[DFT (r2SCAN)] MgCd2Zn4O7 [#8], (001) biaxial strain, ε = +1%: energy relative to the unstrained cell = 1.570 meV/atom, mean in-plane stress, positive in tension = 2.317 GPa